Computed values

r²SCAN run on cesium hexachloroantimonate(V) (space group #148) finished: volume = 31 Å^3/atom
HSE06 run on infinite-layer LaNiO2 (remark: doubtful; without LO-TO splitting) finished: highest optical phonon frequency at Γ = 555 cm^-1
MN15 run on ZrSnO4 (space group #119) finished: calculated minimum direct band gap = 7.046 eV
TPSSh run on In2TiF6 (space group #12), under +3% shear between [001] and [010] finished: calculated electronic band gap = 2.0 eV
PBEsol+SOC run on Cr2GaC (space group C2/m) finished: density of states within about 0.2 eV of the Fermi energy = 0.838 states/eV per atom, largest atomic spin magnetic moment = 0.952 Bohr magnetons, maximum absolute local orbital moment = 0.006 Bohr magnetons
GW (G₀W₀@HSE06) run on CaMnF6 (space group #166) finished: calculated electronic band gap = 7.7 eV
LDA run on YAgSn2S4 (space group #10) finished: volume = 22 Å^3/atom
HSE06+BSE run on AlB4N5 (space group I-4m2), -1.5% biaxial strain in the (001) plane finished: Eb^exc of the direct-exciton ground state = 0.381 eV, n(589 nm) with excitonic effects = 2.144